First-principles data

amorphous InGaZnO4, O atom (bonded to 1 In, 1 Ga and 1 Zn at 1.84 to 2.13 Å) (the higher in coupling of 2 such), defect-free, quenched sample 5; HSE06 on r2SCAN geometries (remark: such values missed their lab check; a learned potential made the glass); ¹⁷O C_Q: 4.05 MHz